Crystal; Space group; Functional; Incompressibility [GPa]
tetragonal SnCu8S8; P-4m2, #115; r2SCAN meta-GGA; 85
monoclinic CaVO5As; P21, #4; r2SCAN meta-GGA; 83
tetragonal Mg5YCa4; P4/mmm, #123; r2SCAN meta-GGA; 29
orthorhombic AuSc2Si3; Fmmm, #69; r2SCAN meta-GGA; 113